Simulation summary

Formula  Symmetry  System  Theory  Remark  Result
c-BN  -  carbon at an interstitial site (C_i), q = -1, S = 1/2, n_def = 1 × 10²⁰ cm⁻³, no scattering by free electrons or holes  r2SCAN + T-matrix and Boltzmann transport  this method missed its lab check on dopants that give free carriers; the defect's scattering is probably a little low; leaves out scattering by the defect's spin or reorientation  decrease in the lattice contribution to the thermal conductivity at 300 K 53 %; increase in inverse thermal conductivity at 300 K 1.4 m K/kW
wurtzite GaN  P63mc  Cd on Ga's site next to Mg on Ga's site, charge 0, spin 1, about Cs symmetry, nucleus: N with 2 Ga at 1.92 Å, 1 Mg at 2.06 Å and 1 Cd at 2.21 Å, with the most spin  HSE  -  ¹⁴N HFC principal value Aii (lowest in magnitude) -3.24 MHz; intermediate-magnitude principal value of the ¹⁴N hyperfine tensor -6.51 MHz; A(¹⁴N) principal value (largest in magnitude) 37.6 MHz; core contribution to A_iso(¹⁴N) -16.0 MHz
non-crystalline SiO2 with F, in reconstructed form  -  one impact of a neutral 5 eV O atom, at normal incidence onto a 0 K slab, aimed 0.1 Å from the highest Si, flight line 0.89 Å from F (0.8 Å above the top) and 0.10 Å from Si (0.4 Å below the top), depth below the top host atom, heights above it negative  r2SCAN molecular dynamics  the total energy wasn't well conserved; one trajectory, not a mean; a learned potential made the glass  net potential-energy increase ΔEp after 1.2 fs -0.02 eV; net potential-energy increase ΔEp after 9.3 fs 0.04 eV; net potential-energy increase ΔEp after 17.7 fs 1.04 eV; net potential-energy increase ΔEp after 21.9 fs 1.94 eV; net potential-energy increase ΔEp after 30.7 fs 1.54 eV; net potential-energy increase ΔEp after 45 fs 1.69 eV
cubic Y2O3  Ia-3  Al on Y's site next to Al on Y's site, charge +1, spin 1/2, on the Y site with 6 O at a mean 2.28 Å and the Y site with 6 O at a mean 2.28 Å, about C1 symmetry, nucleus: Al with 4 O at 1.82 to 1.88 Å, part of the defect, 3.02 Å from the atom with the most spin  HSE  a lower, rearranged state exists; the isotropic part lacks core polarization  ²⁷Al Fermi contact coupling A_iso -4.60 MHz; ²⁷Al dipolar hyperfine coupling b (A∥ = a_iso + 2b) 0.38 MHz
H2O2 + SiF2(OH)(GeH3) reaction yielding H2O + SiF2(OH)(OGeH3) in water  -  1 M undissociated species in pure water, implicit solvent only  ωB97M-V/SMD//B3LYP-D4  checked against only a few measurements  ΔG_rxn at 25 °C -471.5 kJ mol⁻¹; reaction energy (electronic, no ZPE or thermal corrections) -486.0 kJ mol⁻¹
aqueous Si(OH)2F-OSi(OH)3 + HF reaction (Si–O cleavage, SiO2 cluster model)  -  4 additional explicit water molecules, 1 M etchant, associative mechanism  ωB97M-V/SMD//B3LYP-D4  this method missed its lab check  contribution of the gas-phase electronic energy to Δ‡G at T = 25 °C -40.0 kJ mol⁻¹; ΔΔG‡_solv (continuum model, 25 °C) -11.2 kJ mol⁻¹; contribution of the zero-point energy change to the free energy of activation at 25 °C 22.6 kJ mol⁻¹; thermal enthalpy contribution to the Gibbs free energy of activation at 25 °C -8.5 kJ mol⁻¹; −TΔ‡S (25 °C) 75.4 kJ mol⁻¹
am-InGaZnO4  -  H atom (neighbours Zn at 1.82 Å (which has 3 O), In at 1.88 Å (3 O); nearest O at 2.48 and 2.75 Å) at an O vacancy with one H 2.7 Å away (charge 0; as H on metal; the missing O was bonded to 1 In, 1 Ga and 1 Zn; the metals nearest to the vacant site are In at 2.0 Å, Zn at 2.1 Å, Zn at 2.3 Å, Zn at 3.1 Å and In at 3.2 Å)  r²SCAN  a learned potential made the glass; the structure isn't a minimum in HSE06; it may ionize in a larger cell; this form is never the stable one in HSE06  s contribution to the local spin moment in the PAW sphere 0.041 electrons
the gas-phase protolysis MoCl2F2 + HF → MoClF3 + HCl  -  -  ωB97X-D3(BJ)  -  entropy of activation at 298 K and 1 bar relative to the separated reactants on the triplet path -144.6 J/(mol K); zero-point vibrational energy (ZPVE) contribution to the enthalpy of activation from the isolated reactants on the triplet surface 5.4 kJ mol⁻¹
N2 on an aminated monoclinic HfO2(001) slab with 3.8 bridging NH2 and 3.8 bridging OH per nm²  -  adsorbed as the whole molecule, 0.95 per square nanometre  HSE06-D3//r2SCAN+rVV10  not checked against measurements; the surface is metastable, as it has a lower form  electronic adsorption energy ΔE_ads, exothermic negative -0.21 eV
interstitial O in non-crystalline In-Ga oxide of metal ratio In:Ga = 3:1  -  at a site where it rests at charge 0 as a peroxide ion, with O bonded to In at 2.16 Å, In at 2.25 Å, In at 2.45 Å, and O bonded to Ga at 2.01 Å, In at 2.10 Å, Fermi level at the conduction band minimum, against ½O2  HSE  a learned potential made the glass; not checked against measurements, and a related check on crystals missed; one site in one model  formation energy in charge state -2 -0.44 eV
β-Si3N4(0001) (NH2: 6.0 nm⁻², NH: 6.0 nm⁻²)  -  band of the wag of NH2 bonded to Hf and Si (the 3rd highest in wavenumber of 3 such; one mode per cell) at the reacting site before the step N-HfCl3* + N2H4 → N-HfCl2(NHNH2)* + HCl (earlier: HfCl4 binds at N-H and loses Cl as HCl), supercell cross-section 1.5 nm²  rev-vdW-DF2  such values missed their lab check in r2SCAN+rVV10; less sure, as it couples to atoms that were held  harmonic vibrational frequency 721 cm-1
bare Mo(110)  -  band of the up-and-down vibration of H bonded to three Mo (mixed with the in-plane vibration of H bonded to three Mo; one mode per cell) at the reacting site after the step EtSH → SEt* + H* (EtSH dissociates at a bond to H), 1.1 nm² cell  r2SCAN+rVV10  not checked against measurements; the product may have lower forms  infrared intensity per cell for polarization perpendicular to the surface 0.4 km/mol
gaseous MnCp(CO)2(NH3)  -  name: amminedicarbonyl(cyclopentadienyl)manganese  binary-encounter-Bethe (BEB) theory on Hartree-Fock orbitals with an ωB97M-V threshold  not checked against measurements  electron-impact ionization rate constant (Maxwellian EEDF, Te = 2 eV) 1.1e-15 m³/s; electron-impact ionization rate constant (Maxwellian EEDF, Te = 3 eV) 5.9e-15 m³/s; electron-impact ionization rate constant (Maxwellian EEDF, Te = 5 eV) 3e-14 m³/s; electron-impact ionization rate constant (Maxwellian EEDF, Te = 10 eV) 1.5e-13 m³/s
Si0.5Ge0.5(100) (2×1), H-capped on every dimer atom, with 3.3 nm⁻² of the H exchanged for Cl  -  recoil ejection of Cl from the surface, Cl recoil perpendicular to and away from the surface, outermost site, 1 Cl–Si surface bond, cell area 1.22 nm², 0 K  RPBE on r2SCAN geometries  not checked against measurements  unrelaxed removal energy of neutral Cl (all atoms fixed) 3.92 eV
amorphous In-Ga-Zn oxide (In:Ga:Zn = 1:2:1)  -  In atom (bonded to 5 O; to 6 O without the defect; 2.32 Å from the defect) at an O vacancy holding one H (charge -1; as H on metal; the missing O was bonded to 2 In, 1 Ga and 1 Zn; nearest metals Zn at 1.9 Å, In at 2.3 Å, In at 2.3 Å, Ga at 2.5 Å and In at 3.4 Å)  r²SCAN  not checked against measurements; a learned potential made the glass; it may ionize in a larger cell; metals trap two of the electrons, and in HSE06 such forms are almost never as stable as charge +1; without the cell's charged background, about 0.2 eV higher per unit of positive charge; with the core hole its sign may differ  ΔEB(In 1s, initial state) with respect to the pristine-film In average 0.13 eV; defect-induced initial-state shift in the In 1s binding energy of the same atom 0.44 eV
amorphous ternary oxide containing gallium and zinc in a mole ratio of 5 to 1  -  Ga atom (bonded to 4 O at 1.80 to 1.93 Å), melt-quench model no. 6, without defects  r²SCAN  such values missed their lab check; a learned potential made the glass  ⁷¹Ga NMR quadrupolar coupling parameter C_Q -23.6 MHz; ηQ 0.68
amorphous indium gallium zinc oxide with an atomic ratio of In:Ga:Zn = 1:3:2  -  O atom (bonded to 2 In, 1 Ga and 1 Zn; to 2 In and 1 Ga without the defect; 3.07 Å from the defect) at an O vacancy (charge 0; the missing O was bonded to 1 In, 1 Ga and 2 Zn; nearest metals In at 1.5 Å, Zn at 1.8 Å, Ga at 2.0 Å, Zn at 2.5 Å and Ga at 3.6 Å)  r²SCAN  such values missed their lab check; a learned potential made the glass  ¹⁷O quadrupole coupling C_Q (eQV_zz/h) 2.51 MHz; ηQ 0.37
hafnon (HfO4Si)  -  oxygen divacancy (V_O–V_O), charge +2, atom: O with 1 Si at 1.66 Å and 2 Hf at 2.09 to 2.27 Å, 2.4 Å from the defect  r²SCAN  the vacancy's electrons may be shared out unevenly  ground-state partial charge on oxygen from Bader analysis -1.49 e; Bader charge difference Δq of O (defective minus pristine crystal) -0.01 e
NTi  Fm-3m, No. 225  cleavage fracture on a (100) plane decorated with Si_N substitutional defects, 2.79 Si/nm² (1 per 4 in-plane primitive cells), charge-neutral cell, cleaved between planes 2.12 Å apart, Ti and N in the outermost layer of both faces  RPBE on rescaled r2SCAN geometries  not checked against measurements  change in unrelaxed cleavage energy per Si atom with respect to the pristine crystal -1.15 eV; σ_max of the rigid traction–separation curve (estimated at the r²SCAN peak position) 22.0 GPa; relative change in peak traction compared with the pure crystal, estimated at the r2SCAN peak opening -18.4 %
monoclinic HfO2(010) between TiN(001) electrodes with 7.5 more O per nm²  -  O atom (bonded to 2 Ti at 1.92 to 1.94 Å and 1 Hf at 2.10 Å; bonded to the added Ti; 2.0 Å into the monoclinic HfO2(010) from the electrode's outer plane) at Ti on Hf's site (2.9 Å into the monoclinic HfO2(010) from the electrode's outer plane) in a stack  PBEsol ΔSCF on r2SCAN geometries  atoms' shifts narrowly missed their lab check; one small model of the interface  O 1s BE shift vs. the same atom without the defect 0.05 eV; initial-state O 1s binding energy shift relative to the same atom in the defect-free structure 0.25 eV; contribution of final-state screening to the oxygen 1s XPS shift compared with the same atom without the defect -0.20 eV
a Ge dangling bond (backed by three Ge) near the interface of Al2O3 on Ge(001)  -  0.7 Å into the Ge from interface 1, the upper (001) face of Ge against Al2O3, total charge 0, reaction: among the atoms of Ge• + HCl, a step that breaks Ge-Ge, O-H and O-Al and forms Ge-H and Ge-Cl  r2SCAN+rVV10  one path at one site in one model; a more direct path may be much lower; not checked against measurements  backward barrier 0.47 eV
4H-polytype SiC(000-1) with a single H on each top C atom, after it has adsorbed 1.0 O per nm²  -  reaction 1/2 O2(g) → O(surface), 0.98 nm^2 surface supercell  RPBE//r2SCAN+rVV10  r2SCAN+rVV10 missed its lab check on metals; a rebuilt layer, which a real surface needn't reach; on the hexagonally stacked one of this polytype's two terraces  average reaction energy from zero to this coverage -1.55 eV
β-Ga2O3  C2/m  Fe on Ga's site next to S on O's site, in its lowest form at each charge  r²SCAN  not checked against measurements  trap level Et − Ev (2+/0) 0.70 eV; pressure dependence of the (+2/0) level above EV, d(ET − EV)/dP 3 meV/GPa; linear pressure coefficient of E_CBM − ε(+2/0) 42 meV/GPa
third transition state in the aqueous cleavage of the Si-P bond of SiF3-PH2 (a cluster model of phosphorus-doped silicon) by HF  -  3 further explicit waters, etchant at 1 mol/L, associative path; at this point: Si-O forms  ωB97M-V/SMD//B3LYP-D4  -  Wiberg bond index of the Si–P bond to the leaving group 0.57; IAO charge on the central Si atom 1.95 e; leaving-phosphorus IAO charge 0.29 e; WBI of the forming Si–O bond 0.03